Within r2SCAN, ordered ScBiTe0.75Se0.25 [#107] is found to have a V/N of 27.0 Å3/atom.

Within optB88-vdW, a platinum-on-tantalum substitution (site 1 of 2) in 6R-TaSe2 (sublattice concentration 1/8) (remark: doubtful: it includes the strain energy of another functional's geometry) is found to have an energy of substitution of 2.00 eV.

A (001)-oriented surface of SnSrRb2Te4 [#121] (11.9 Å thick layer) was studied in EV93, where its ionisation energy equals 4.77 eV.

Within r²SCAN+SOC, a (100)-oriented surface of GaPtNb6 [#139] (11.9 Å thick layer) (remark: doubtful: it includes the strain energy of another functional's geometry) is found to have a surface energy per unit area of 2.10 J/m².

ordered Ta0.5Nb0.5VO5 [#1] was studied in HSE06, where its lattice parameter along the a axis equals 3.700 Å, its lattice parameter b equals 7.489 Å and its unit-cell parameter c equals 7.586 Å.

A nickel-on-lithium substitution (site 1 of 3) in ReLi5O6 [#12] (sublattice concentration 1/20) was studied in HSE12s, where its theoretical width of the largest electronic gap close to EF equals 2.305 eV, its theoretical energy of the lowest unoccupied state relative to the highest occupied state equals 0.153 eV, its M_tot per cell equals 1 μ_B and its largest atomic spin magnetic moment equals 1.769 μ_B.

Within r²SCAN+D3(BJ), a (100)-oriented surface of PdV2 [#129] (4.4 Å thick layer) is found to have an electronic DOS in a window of about ±0.2 eV centered on the Fermi energy of 0.885 states/eV per atom.

A (100)-oriented surface of TiZr2N [#71] (4.9 Å thick layer) was studied in r²SCAN+SOC, where its WF equals 2.86 eV.

Within vdW-DF3-opt1, a (100)-oriented surface of BiCuS2 [#43] (9.5 Å thick layer) (remark: doubtful: it includes the strain energy of another functional's geometry) is found to have a surface energy per unit area of 0.39 J/m².

The (11-20) surface of LaCo2 [P6/mmm] (5.8 Å film) was studied in HSE06 (remark: doubtful), where its WF equals 2.84 eV.

Within PBEsol+DMFT, VPt3 [Pm-3m] is found to have a largest lasting magnetic moment of any d shell in the paramagnetic regime of 1.344 μ_B and a maximum instantaneous local moment of a d shell of 2.214 μ_B.

Within r²SCAN+D3(BJ)-ATM, As substituting for S (site 2 of 3) in AlPS3Se [P1] (1 in 18) (remark: doubtful: it includes the strain energy of another functional's geometry) is found to have an energy of substitution of 2.06 eV.

A cobalt-on-nickel substitution in Al5Ni2Nb [#12] (sublattice concentration 1/8) was studied in r2SCAN, where its energy of substitution equals 0.25 eV.

Within AM05, a neutral sulfur antisite on the phosphorus site in Na2KPO3S [#8] (32-atom supercell) is found to have a M_tot per cell of 1 μ_B and a largest atomic spin magnetic moment of 0.511 μ_B.

A (0001)-oriented surface of AlTaSi [#153] (11.2 Å thick layer) was studied in HSE06 (remark: doubtful: it includes the strain energy of another functional's geometry), where its surface energy per unit area equals 2.21 J/m².

Within BEEF-vdW, Al6Zr5Hf [#44] (closely spaced impurity pair) (remark: doubtful: it includes the strain energy of another functional's geometry) is found to have a binding energy Eb of the defect pair (negative for attraction) of 0.003 eV.